At the PET-MAD, by classical dynamics level, Sr2NiZrO6 (R-3) (element: O, temperature: 1200, vacancies: 2) (remark: an upper limit) shows a log10 of O's tracer diffusion coefficient (or its upper limit) at 1200 K with 2% of its sites empty, in dynamics under a universal potential of -7.29 cm²/s and a log10 of O's ionic conductivity (or its upper limit) at 1200 K with 2% of its sites empty, in dynamics under a universal potential of -1.95 S/cm.